hexagonal Zr3Mn3Ge2Si (10-10) (space group P-62m), 17.0 Å thick film | DFT (PBEsol) | N(E) within ~0.2 eV of E_F 0.900 states/eV per atom | electron spin polarization in an energy window around E_F -21.91 % | largest on-site spin moment 2.770 Bohr magnetons
TaW3S5Se3 (space group P1), neutral Se vacancy (site 1 of 3), 24-atom cell, from the pure elements | rVV10 | formation enthalpy 2.96 eV
hexagonal Ti2Si3 (space group P63/mmc) | AM05 | N(E) within ~0.4 eV of E_F 0.563 states/eV per atom
monoclinic In4Al5GaAs8Bi2 (space group C2) | AK13 | electron effective mass 0.09 mₑ
orthorhombic Pd2B (space group Pnnm) | MS0 | N(E) within ~0.4 eV of E_F 0.255 states/eV per atom
YFeIn5 (space group Pmmm), Zr substituting for Y, 1 in 4 | PBEsol+DMFT | largest long-lived d-shell local moment in the paramagnetic state 0.991 Bohr magnetons | max. instantaneous d moment 1.967 Bohr magnetons
orthorhombic Ti3Co2Si3 (space group Cmcm) | r2SCAN meta-GGA | cell volume per atom 13.4 Å³ per atom
rhombohedral Ru2Pt3 (10-11) (space group R-3m), 9.4 Å thick film | MACE-MPA-0 (machine-learned potential) | surface formation energy 2.31 J/m2
Mg2SeI2, Te substituting for Se in a sheet, 1 in 9 | HISS | theoretical width of the largest electronic gap close to E_F 3.893 eV | theoretical gap between the highest occupied and lowest unoccupied levels 3.893 eV
triclinic TlMo2O2Cl7 (space group P-1), neutral Tl on the Mo site (5-fold site), 24-atom supercell | HSE06 hybrid DFT | theoretical gap between the highest occupied and lowest unoccupied levels 0.632 eV | total spin magnetic moment of the cell 1 Bohr magnetons | largest on-site spin moment 0.858 Bohr magnetons
trigonal AgCu2 (space group P3112) | DFT (PBEsol) | wavenumber of the lowest-lying optical phonon at the Brillouin zone centre (negative if imaginary) 72.29 cm^-1
tetragonal Mo2GeSi3 (space group P4mm), Al replacing Ge, 1 of 4 replaced | TPSS | N(E) within ~0.4 eV of E_F 0.224 states/eV per atom
monoclinic Ga5AlN5P (space group Cm), neutral N-site vacancy (site 3 of 5), 36-atom simulation cell, with respect to the elemental phases | HSE06 hybrid DFT (remark: doubtful: it includes the strain energy of another functional's geometry) | formation enthalpy 2.69 eV
NaAgTl2F6 (space group R3), Si substituting for Tl (6-fold site), 1 in 6 | r2SCAN50 | theoretical gap between the highest occupied and lowest unoccupied levels 3.805 eV | total spin magnetic moment of the cell 1 Bohr magnetons | largest on-site spin moment 0.509 Bohr magnetons
MgY2Au (space group P4/mmm), (110) surface, 12.9 Å film | r2SCAN meta-GGA | mean nearest-neighbour (NN) spacing 3.070 Å | film thickness measured between the outermost atomic centers 10.46 Å | minimum nearest-neighbour distance 2.943 Å
monoclinic HgZn3Te4 (010) (space group Cm), 4.4 Å thick film | PBEsol+D3(BJ) | electron affinity (EA) 3.05 eV
cubic ZrRuCo4 (space group F-43m) | PBEsol+DMFT | largest long-lived d-shell local moment in the paramagnetic state 0.616 Bohr magnetons | max. instantaneous d moment 1.575 Bohr magnetons | quasiparticle mass renormalization 1.810
rhombohedral BiFeO3 (BFO) (space group R-3), Sb replacing Bi, 1 of 8 replaced | DFT (PBEsol) | a-axis length 5.194 Å | c-axis lattice parameter 18.46 Å | average bond length at the dopant site (3 nearest neighbors) 1.984 Å | relative change in volume per atom 0.985 %
monoclinic FeIrPt6 (space group C2/m), Mn replacing Fe, 1 of 4 replaced | DFT (PBEsol) | a-axis length 5.458 Å | lattice constant b 5.459 Å | c-axis lattice parameter 8.277 Å | average bond length at the dopant site (12 nearest neighbors) 2.702 Å | relative change in volume per atom 0.095 %
CsCl-type cesium auride, Hg replacing Au, 1 of 16 replaced | PET-MAD-S 1.6 (machine-learned potential) | substitution energy 0.14 eV
Pt2AuSn6 (space group P-31m) | r2SCAN meta-GGA | N(E) within ~0.2 eV of E_F 0.401 states/eV per atom
ZnInGa (space group P-1) | r2SCAN meta-GGA | cell volume per atom 19.7 Å³ per atom
tetragonal ScZr3Cu4 (110) (space group P4/mmm), 4.5 Å thick film | optB88-vdW | N(E) within ~0.2 eV of E_F 1.226 states/eV per atom
tetragonal LaIrCoSi2 (space group I-4m2) | r2SCAN+rVV10 | N(E) within ~0.4 eV of E_F 0.480 states/eV per atom